TiMnPdCd (Pmmm, no. 47) (biaxially strained by +0.75% in the (010) plane) was studied in GGA-PBEsol (remark: doubtful), where its V/N equals 15.2 Å³/atom. Au4MnTe4 (I-42m, no. 121) was studied in HSE06 hybrid DFT, where its computed bandgap equals 0.00 eV. Within MACE-MPA-0 (machine-learned potential), TaPt2Ni (I-4m2, no. 119) is found to have a wavenumber of the lowest-lying optical phonon at the Brillouin zone centre (negative if imaginary) of 105.2 cm⁻¹. Within BEEF-vdW, LiIr2AgO6 (R3) (remark: doubtful: it includes the strain energy of another functional's geometry) is found to have a ΔEf of -0.71 eV atom⁻¹. Within GGA-PBEsol, BaCaSr2Zn2Bi4 (Cm, no. 8) (biaxially strained by +1.5% in the (001) plane) is found to have an energy difference ΔE with respect to the unstrained lattice of 2.456 meV atom⁻¹ and a mean in-plane stress σ∥ (positive = tensile) of 0.833 GPa. Within BEEF-vdW, CaFe5 (P6/mmm, no. 191) is found to have a ΔEf of 0.17 eV atom⁻¹. C5H11NO2 (P21/c, no. 14) was studied in DD-PBE0, where its computed Eg^dir equals 9.869 eV. Co4FePtNi12 (P-1, no. 2) (-2% uniaxial strain parallel to [100]) was studied in EAM (force field), where its energy difference ΔE with respect to the unstrained lattice equals 2.802 meV atom⁻¹ and its uniaxial stress (+ tensile, − compressive) equals -3.987 GPa. Hf3MoC4 (I4/mmm) was studied in GGA-PBEsol, where its stiffness matrix element C33 equals 577.2 GPa, its stiffness matrix element C44 equals 172.8 GPa, its Poisson's ratio νH in the Hill approximation equals 0.207, its aggregate compressional wave velocity VP equals 6.659 km s⁻¹, its polycrystalline transverse sound velocity equals 4.046 km s⁻¹ and its elastic-constant Debye temperature TD equals 587.8 K. Ag2AlBO4 (I-4, no. 82) was studied in vdW-DF2, where its computed bandgap equals 0.91 eV. RbCuC2 (P4/mmm) was studied in RPA@r²SCAN, where its ΔEf equals 0.20 eV atom⁻¹. Within GGA-PBEsol, FeCo6Pt7 (C2/m, no. 12) is found to have a unit-cell parameter a of 8.251 angstrom, a cell length b of 3.761 angstrom, a c-axis length of 11.87 angstrom, a calculated density of 16.21 g/cm3, a mean distance to the closest neighbouring atom of 2.622 angstrom and a conventional-cell β of 99.08 degrees. Within r2SCAN meta-GGA, RbLi2BiCl6 (R-3) is found to have a B0 of 16 GPa. Within SevenNet-0 (machine-learned potential), VFe2C (Pna21) (-2.25% uniaxial strain along [100]) is found to have an energy difference ΔE with respect to the unstrained lattice of 2.820 meV atom⁻¹ and a uniaxial stress (+ tensile, − compressive) of -4.084 GPa. Within GGA-PBEsol, La3Si2C2 (I4/mmm, no. 139) (remark: without LO-TO splitting) is found to have a highest-frequency Γ mode without LO–TO splitting of 746 cm⁻¹. In experiments on unstrained SnO (P4/nmm), the smallest direct gap is 2.5 eV. tin(II) oxide (Pmn21, no. 31) (biaxially strained by -0.5% in the (100) plane) was studied in RS-DDH, where its computed Eg^dir equals 2.822 eV. Within HSE06 hybrid DFT, AgCuCdSiSe4 (I-4, no. 82) is found to have a ΔEf of -0.50 eV atom⁻¹. SrCaPb2Te4 (Cmmm, no. 65) was studied in GW (G0W0@PBEsol), where its computed bandgap equals 1.40 eV. Within HSE06+D3(BJ), C6H6N4O2 (P-1, no. 2) (biaxially strained by +1% in the (100) plane) is found to have a computed Eg^dir of 3.987 eV. Within HSE06 hybrid DFT, triiron boride (I-42m, no. 121) (ε_biax = -3.6% in the (100) plane, all other strains zero) (remark: doubtful) is found to have an energy difference ΔE with respect to the unstrained lattice of 35.10 meV atom⁻¹ and a mean in-plane stress σ∥ (positive = tensile) of -16.85 GPa. Within HSE06+BSE, methane (I-43m, no. 217) is found to have a lowest direct exciton binding energy of 2.010 eV, a lowest optically allowed excitonic transition energy of 7.441 eV and a BSE refractive index at 589 nm of 1.519. Within MACE-MPA-0 (machine-learned potential), Co6RuNi (Pmm2, no. 25) is found to have a wavenumber of the lowest-lying optical phonon at the Brillouin zone centre (negative if imaginary) of 106.2 cm⁻¹. Ga2Al3B3N8 (P-6m2, no. 187) was studied in rev-vdW-DF2, where its me* equals 0.72 mₑ. Within GGA-PBEsol, V2Mo5 (C2/m) is found to have an electronic DOS in a window of about ±0.2 eV centered on the Fermi energy of 0.560 states/eV per atom, a Voigt–Reuss–Hill shear modulus of 110.4 GPa, a Hill Young's modulus EH of 290.0 GPa, a Poisson's ratio νH in the Hill approximation of 0.313, an aggregate compressional wave velocity VP of 6.556 km s⁻¹ and a polycrystalline transverse sound velocity of 3.419 km s⁻¹. Within MACE-MPA-0 (machine-learned potential), VMoSiGe3 (Cm, no. 8) is found to have a ΔEf of -0.21 eV atom⁻¹. Within GGA-PBEsol, Ti2Fe2RhPdAl2 (P-4m2, no. 115) is found to have a net magnetization of 0.03 μB/atom. Within HSE06 hybrid DFT, BaAgCrTe3 (P21/m, no. 11) (AFM, alternating (010) planes) (remark: doubtful: it includes the strain energy of another functional's geometry) is found to have an energy difference ΔE relative to the ferromagnetically initialised solution of 32.26 meV per Cr atom. Within r2SCAN meta-GGA, Pd3NiCu2 (P4/mmm, no. 123) is found to have a B0 of 179 GPa. Within rev-vdW-DF2, Ge5Se6 (R-3m) is found to have a V/N of 22.6 Å³/atom. BeCu2ZrS4 (Ama2, no. 40) was studied in GGA-PBEsol, where its computed bandgap equals 0.31 eV. Within r2SCAN meta-GGA, MgSc2N (P63/mmc, no. 194) is found to have a V/N of 17.9 Å³/atom. Within Stillinger-Weber (force field), zinc(II) sulfide (P63mc, no. 186) (+0.75% uniaxial strain parallel to [1-100]) is found to have an energy difference ΔE with respect to the unstrained lattice of 0.207 meV atom⁻¹ and a uniaxial stress (+ tensile, − compressive) of 0.446 GPa.